Calculated properties

reaction Ru(tmm)(CO)3* → Ru(CH2C(CH)CH2)(CO)3* + H* on Ru(0001) precovered with 7.5 NH per nm², 1.59 nm² cell, tmm: trimethylenemethane
functional: rev-vdW-DF2
remark: this method missed its lab check on clean surfaces' barriers
activation barrier relative to the adsorbed reactant: 0.42 eV
apparent activation energy relative to the gas-phase reactant: -2.23 eV
change in transition-state energy from the clean surface, with both energies relative to the gas: 0.80 eV